- rock-salt CsCl: DFT (PBE) ρ_calc 3.16 g cm⁻³, energy above the convex hull of competing phases -1269 meV/atom, crystal binding energy relative to isolated atoms 3.08 eV atom⁻¹; vs expt.: density 3.23 g/cm³ (halite type, high-temperature phase); CsCl (Pm-3m): cohesive energy 153.1 kcal/mol
- Ge1 Mn2 P1 in P-6m2: r2SCAN meta-GGA ρ_calc 5.83 g cm⁻³, energy above the convex hull of competing phases 55 meV/atom, crystal binding energy relative to isolated atoms 3.79 eV atom⁻¹, density of states at the Fermi level 0.42 per eV per atom
- Au1 Ga3 Ir2 Th3 in P-62m: r2SCAN meta-GGA ρ_calc 12.95 g cm⁻³, energy above the convex hull of competing phases 0 meV/atom, crystal binding energy relative to isolated atoms 5.80 eV atom⁻¹, density of states at the Fermi level 0.28 per eV per atom
- Al1 Br1 Lu2 O4 in Cmcm: DFT (PBE) ρ_calc 7.53 g cm⁻³, energy above the convex hull of competing phases 101 meV/atom, crystal binding energy relative to isolated atoms 6.22 eV atom⁻¹
- Cr1 Li1 Ni2 O4 in Imma: r2SCAN+U ρ_calc 5.64 g cm⁻³, energy above the convex hull of competing phases 66 meV/atom
- La2CoRuO6 in P21/c: r2SCAN meta-GGA ρ_calc 7.16 g cm⁻³, energy above the convex hull of competing phases 0 meV/atom, crystal binding energy relative to isolated atoms 6.10 eV atom⁻¹
- Bi1 I3 in Pnma: r2SCAN+D4 ρ_calc 5.81 g cm⁻³, energy above the convex hull of competing phases 89 meV/atom; vs expt.: Bi1 I3 (R-3): density 5.88 g/cm³ (290.65 K)
- NaNbSe2 in P63/mmc: r2SCAN+rVV10 ρ_calc 5.64 g cm⁻³, crystal binding energy relative to isolated atoms 4.53 eV atom⁻¹
- Cl6 Fe1 Mo1 in Cc: r2SCAN+U+rVV10 ρ_calc 3.18 g cm⁻³, energy above the convex hull of competing phases -4 meV/atom
- Cd1 Mo1 O6 Te1 in P-42_1m: r2SCAN+D4 ρ_calc 5.69 g cm⁻³, energy above the convex hull of competing phases 1 meV/atom; vs expt.: density 5.59 g/cm³ (tetragonal, directly measured density)
- Cs2LiP7 in P1: r2SCAN meta-GGA ρ_calc 2.50 g cm⁻³, energy above the convex hull of competing phases 50 meV/atom, crystal binding energy relative to isolated atoms 3.13 eV atom⁻¹
- Cu1 O6 Sr2 W1 in I4/m: r2SCAN meta-GGA ρ_calc 6.94 g cm⁻³
- B1 S4 Ta1 in I4_1/amd: rev-vdW-DF2 ρ_calc 5.11 g cm⁻³, energy above the convex hull of competing phases 116 meV/atom
- Be1 Ca1 F1 P1 in P4/nmm: r2SCAN meta-GGA ρ_calc 2.82 g cm⁻³, energy above the convex hull of competing phases -8 meV/atom, crystal binding energy relative to isolated atoms 4.67 eV atom⁻¹
- Ga2 H3 Mg3 Ni5 in Amm2: r2SCAN meta-GGA ρ_calc 6.09 g cm⁻³, energy above the convex hull of competing phases 83 meV/atom, crystal binding energy relative to isolated atoms 3.40 eV atom⁻¹, density of states at the Fermi level 0.29 per eV per atom
- TiCrAs in Pnma: r2SCAN meta-GGA ρ_calc 6.47 g cm⁻³, energy above the convex hull of competing phases 48 meV/atom, crystal binding energy relative to isolated atoms 4.34 eV atom⁻¹, density of states at the Fermi level 0.24 per eV per atom
- B1 Ca1 N1 Ni1 in P4/nmm: r2SCAN meta-GGA ρ_calc 4.40 g cm⁻³, energy above the convex hull of competing phases -63 meV/atom, crystal binding energy relative to isolated atoms 5.41 eV atom⁻¹, density of states at the Fermi level 0.12 per eV per atom; vs expt.: density 4.309 g/cm³ (tetragonal, from X-ray cell)
- Co1 Sn1 Zr1 in P-62m: r2SCAN meta-GGA ρ_calc 8.44 g cm⁻³, energy above the convex hull of competing phases 20 meV/atom, crystal binding energy relative to isolated atoms 5.00 eV atom⁻¹, density of states at the Fermi level 0.22 per eV per atom
- Ni(UO2)2(PO4)2·12H2O in P-1: r2SCAN+rVV10 ρ_calc 3.25 g cm⁻³, energy above the convex hull of competing phases -19 meV/atom, crystal binding energy relative to isolated atoms 4.41 eV atom⁻¹
- Cu1 Mo1 S4 Ta1 in Pmma: DFT (PBE) ρ_calc 6.58 g cm⁻³, energy above the convex hull of competing phases 68 meV/atom, crystal binding energy relative to isolated atoms 5.11 eV atom⁻¹
- La1 Te3 in Pm-3m: DFT (PBE) ρ_calc 7.16 g cm⁻³, energy above the convex hull of competing phases 351 meV/atom, crystal binding energy relative to isolated atoms 3.59 eV atom⁻¹, density of states at the Fermi level 0.76 per eV per atom; vs expt.: La1 Te3 (orthorhombic (pseudotetragonal), Cmcm): density 6.88 g/cm³
- Al4 Nb1 Sc1 in F-43m: r2SCAN meta-GGA ρ_calc 4.07 g cm⁻³, energy above the convex hull of competing phases 25 meV/atom, crystal binding energy relative to isolated atoms 4.61 eV atom⁻¹, density of states at the Fermi level 0.06 per eV per atom
- K3 P1 in P6_3/mmc: DFT (PBE) ρ_calc 1.70 g cm⁻³, crystal binding energy relative to isolated atoms 1.75 eV atom⁻¹
- Zr3N4 in Pnma: r2SCAN meta-GGA ρ_calc 6.30 g cm⁻³, energy above the convex hull of competing phases -28 meV/atom, crystal binding energy relative to isolated atoms 6.98 eV atom⁻¹; vs expt.: Zr3N4 (cubic (c-Zr3N4), I-43d): density 7.15 g/cm³
- Cl6 Re1 Zn1 in Fm-3m: r2SCAN meta-GGA ρ_calc 3.47 g cm⁻³, energy above the convex hull of competing phases 228 meV/atom, crystal binding energy relative to isolated atoms 2.91 eV atom⁻¹
- K2CuFeCl6 in P4/mnc: r2SCAN+rVV10 ρ_calc 3.02 g cm⁻³, energy above the convex hull of competing phases -7 meV/atom, crystal binding energy relative to isolated atoms 3.43 eV atom⁻¹
- LaZnNS in Cmc21: r2SCAN+rVV10 ρ_calc 6.00 g cm⁻³, crystal binding energy relative to isolated atoms 4.88 eV atom⁻¹
- Cu5 Na1 S6 in R-3m: r2SCAN meta-GGA ρ_calc 4.36 g cm⁻³, crystal binding energy relative to isolated atoms 3.58 eV atom⁻¹, density of states at the Fermi level 0.30 per eV per atom
- B1 Na1 O8 S2 in I-4: r2SCAN meta-GGA ρ_calc 2.73 g cm⁻³, energy above the convex hull of competing phases 35 meV/atom, crystal binding energy relative to isolated atoms 4.72 eV atom⁻¹
- NiVReO6 in P42nm: r2SCAN meta-GGA ρ_calc 7.07 g cm⁻³, energy above the convex hull of competing phases 41 meV/atom, crystal binding energy relative to isolated atoms 5.68 eV atom⁻¹, density of states at the Fermi level 0.08 per eV per atom
- LiCrVO4 in Imma: r2SCAN meta-GGA ρ_calc 4.15 g cm⁻³, energy above the convex hull of competing phases 33 meV/atom, crystal binding energy relative to isolated atoms 5.52 eV atom⁻¹
- YCrO4 in I41/amd: r2SCAN+U+rVV10 ρ_calc 4.34 g cm⁻³, energy above the convex hull of competing phases -7 meV/atom